Computed values

Σ43 (335)[1-10] symmetric tilt grain boundary in fcc Ir / LAK + Landauer transport (remark: the same calculation in r2SCAN missed its lab check) / RA 0.625 fΩ m² / mean electron reflectivity 54.8 % / Landauer–Büttiker conductance per unit area 0.8764 ×10¹⁵ S/m²
asymmetric 52.2° grain boundary (5 -11 3)/(-5 -9 7) (Σ31) in bcc Mo / r2SCAN + Landauer transport (remark: this method missed its lab check) / RA 0.913 fΩ m² / mean electron reflection probability for incidence from the (5 -11 3) grain 52.5 % / mean electron reflection probability for incidence from the (-5 -9 7) grain 52.1 % / Landauer–Büttiker conductance per unit area 0.5726 ×10¹⁵ S/m²